DFT results

HfZrO<sub>4</sub> in No. 7, C incorporated on the O sublattice adjacent to Sr incorporated on the Hf sublattice (C<sub>O</sub>–Sr<sub>Hf</sub>), polar orthorhombic phase, Hf and Zr in alternate (001) planes, charge +1, spin 1/2, on the O site with 2 Hf and 2 Zr at a mean 2.19 Å, about C1 symmetry, nucleus: O with 1 Hf at 2.06 Å, 2 Zr at 2.11 to 2.26 Å and 1 Sr at 2.45 Å, 2.78 Å from the atom with the most spin by r²SCAN on HSE06 geometries (remark: this charge is never the stable one; in a test radical the isotropic part was over 25% off the all-electron value) → a<sub>iso</sub>(¹⁷O) -18.2 MHz, electron–nuclear dipolar coupling constant T for ¹⁷O (A∥ = A<sub>iso</sub> + 2T) -5.51 MHz
monoclinic HfO2 in P21/c, N on O's site next to S on O's site, charge 0, spin 1/2, on the O site with 4 Hf at a mean 2.20 Å and the O site with 3 Hf at a mean 2.08 Å, about C1 symmetry, nucleus: O with 4 Hf at 2.14 to 2.30 Å, 5.36 Å from the atom with the most spin by HSE06 (remark: this charge is never the stable one) → a<sub>iso</sub>(¹⁷O) -6.48 MHz, electron–nuclear dipolar coupling constant T for ¹⁷O (A∥ = A<sub>iso</sub> + 2T) -2.08 MHz, spin density integrated over the atom's Voronoi cell 0.016 electrons, PAW-sphere s spin population of the atom 0.001 electrons, p-orbital spin population in the atom's PAW sphere 0.010 electrons
beta-Ga<sub>2</sub>O<sub>3</sub> in No. 12, Cl incorporated on the O sublattice adjacent to Mg incorporated on the Ga sublattice (Cl<sub>O</sub>–Mg<sub>Ga</sub>), charge +1, spin 1/2, on the O site with 3 Ga at a mean 1.91 Å and the Ga site with 6 O at a mean 2.00 Å, about C1 symmetry, nucleus: O with 2 Ga at 1.92 to 2.09 Å and 1 Mg at 2.17 Å, with the most spin by PBEsol on HSE06 geometries → a<sub>iso</sub>(¹⁷O) -21.8 MHz, electron–nuclear dipolar coupling constant T for ¹⁷O (A∥ = A<sub>iso</sub> + 2T) -77.5 MHz, ¹⁷O quadrupolar coupling constant C<sub>Q</sub> -6.27 MHz, spin density integrated over the atom's Voronoi cell 0.532 electrons
cubic Y<sub>2</sub>O<sub>3</sub> in No. 206, Ge incorporated on the Y sublattice adjacent to N incorporated on the O sublattice (Ge<sub>Y</sub>–N<sub>O</sub>), charge +3, spin 1/2, on the Y site with 6 O at a mean 2.28 Å, about C1 symmetry, nucleus: O with 1 Ge at 1.94 Å and 3 Y at 2.34 to 2.40 Å, 2.87 Å from the atom with the most spin by r²SCAN on HSE06 geometries (remark: in a test radical the isotropic part was over 25% off the all-electron value) → a<sub>iso</sub>(¹⁷O) -8.74 MHz, electron–nuclear dipolar coupling constant T for ¹⁷O (A∥ = A<sub>iso</sub> + 2T) -4.02 MHz